DFT results

crystal	space group	system	method	calculated E<sub>g</sub> [eV]
monoclinic cobalt platinum selenide CoPtSe<sub>4</sub>	P2/m, #10	atomically thin sheet, 3L	PBEsol+DMFT	0.00
triclinic MgAl<sub>2</sub>S<sub>2</sub>Se<sub>2</sub>	P1, #1	-	DD-RSH-CAM	4.68
triclinic rubidium bismuth bromide RbBi<sub>2</sub>Br<sub>7</sub>	P-1, #2	(100) slab, thickness t = 14.7 Å	r2SCAN	2.76
cubic ScHfIrPd intermetallic	F-43m, #216	(110) slab, thickness t = 4.6 Å	HSE06	0.00
orthorhombic Sr<sub>2</sub>MgBi<sub>2</sub> intermetallic	Cmc2<sub>1</sub>, #36	(100) slab, thickness t = 9.7 Å	HSE06	0.71
cubic barium osmium hydride Ba<sub>2</sub>OsH<sub>6</sub>	Fm-3m, #225	(111) slab, thickness t = 4.6 Å	HSE06	2.31
monoclinic calcium magnesium carbide CaMg<sub>3</sub>C<sub>6</sub>	Pm, #6	-	HSE06	2.03
tetragonal Ti<sub>4</sub>TaAl<sub>5</sub> intermetallic	P4/mmm, #123	(110) slab, thickness t = 7.9 Å	HSE06	0.00